scalar-relativistic Hartree-Fock run on two-atom system of uncharged Cr and Y in free space, lowest state found, E(AB) − E(A) − E(B) (remark: not checked against measurements) finished: interaction energy at a separation of 2 Å = 3.755 eV, interaction energy at a separation of 2.2 Å = 2.309 eV
HSE06 (partly with r²SCAN force constants) + T-matrix and Boltzmann transport run on wurtzite ZnO [P63mc], Ca on Zn's site, neutral, 1e20 defects/cm³, averaged over directions (remark: the same calculation in r2SCAN missed its lab check) finished: κ_lat(200 K) = 69.2 W/m-K, κ_lat(400 K) = 31.8 W/m-K, κ_lat(600 K) = 19.9 W/m-K